DFT results

Crystal	Symmetry	Case	Functional	Remark	Result
ThAu2Sn	P63/mmc, no. 194	(11-20) surface plane	r²SCAN	-	work function φ 4.10 eV
Fe2RuTe3Se3	Pmn21	(001) surface, no spin	r²SCAN+rVV10	may be polar	surface energy per unit area 1.26 J m-2
La2NpO4S	Amm2, no. 38	-	r²SCAN+U	-	calculated density 7.07 g/cc; formation energy with respect to competing phases 71 meV/atom
Cu2ZnNiO4	C2/m, no. 12	-	r²SCAN+U	-	maximum on-site magnetic moment 1.64 μ_B; magnetic polarization J 0.00 T; lowest energy among non-FM spin configurations, referenced to FM -78 meV per magnetic atom
Ir2B	P63/mmc, no. 194	(0001) surface plane	r²SCAN	-	surface energy per unit area 2.06 J m-2
Na6Cu3Ti2GeO12	P-1	-	HSE06, on the structure from r²SCAN+U	-	optical dielectric constant 3.87
Li2Au	Fm-3m	(111) surface	PBEsol	-	work function φ 2.91 eV
Fe6Be3Ga2Si5	P4/mmm, no. 123	-	PBEsol	the magnetic order is undecided	maximum on-site magnetic moment 0.08 μ_B; magnetic polarization J 0.01 T; magnitude of the spin polarisation P at the Fermi energy 34 %; lowest energy among non-FM spin configurations, referenced to FM 0.0 meV per magnetic atom